Calculated properties

formula & space group & functional & result \\
\hline
orthorhombic LiV2O4 & Imma & a test of r²SCAN+U's magnetic order (no splitting calculated) & HSE06 mean altermagnetic band splitting 0.000 eV \\
hexagonal Y2Cu3O6 & P6/mmm & r²SCAN+U & G 29 GPa; Young's modulus E 78 GPa \\
monoclinic Cu2NbO4F & C2 & r²SCAN & atomic volume 12.6 Å^3/atom \\
orthorhombic ScNi4Si3 & Amm2 & r²SCAN & E_f -0.68 eV/atom \\
tetragonal Mn4SiSe2 & I4/mmm & r²SCAN & crystal density 4.53 g/cm3; energy relative to the most stable decomposition products 127 meV atom⁻¹; cohesive energy Ec 3.79 eV/atom \\
hexagonal Ta2O2N & P-6 & r²SCAN & crystal density 11.64 g/cm3; energy relative to the most stable decomposition products 46 meV atom⁻¹; cohesive energy Ec 7.52 eV/atom; electronic DOS g(EF) 0.01 per eV per atom \\
orthorhombic Pd5Ag2Si3 & Pmc2_1 & r²SCAN & calculated band gap 0.00 eV \\
trigonal AlSn3Sb3 & P3m1 & r²SCAN+rVV10 & crystal density 5.98 g/cm3; energy relative to the most stable decomposition products 67 meV atom⁻¹; cohesive energy Ec 3.23 eV/atom; electronic DOS g(EF) 0.22 per eV per atom \\
BiAlRuTe5 & Pmn21 & r²SCAN+rVV10 & atomic volume 31.1 Å^3/atom \\
orthorhombic HfSi6 & Cmmm & r²SCAN & crystal density 4.44 g/cm3; energy relative to the most stable decomposition products 356 meV atom⁻¹; cohesive energy Ec 4.80 eV/atom; electronic DOS g(EF) 0.47 per eV per atom \\
Mn2Hf(CN2)N2 & P2/c & r²SCAN & atomic volume 11.2 Å^3/atom \\
orthorhombic Mn4BeAlB4 & Pmma & r²SCAN & G 147 GPa; Young's modulus E 326 GPa \\
orthorhombic Cu3PdO4 & Fmmm & r²SCAN+U & energy relative to the most stable decomposition products 8 meV atom⁻¹ \\
monoclinic Mg2ZrB4O10 & Pc & r²SCAN & G 128 GPa; Young's modulus E 314 GPa \\
monoclinic Sc4Ni2In3Si & P2/m & r²SCAN & atomic volume 19.0 Å^3/atom \\
monoclinic Hf2TiN4 & P2_1/c & r²SCAN & atomic volume 11.1 Å^3/atom \\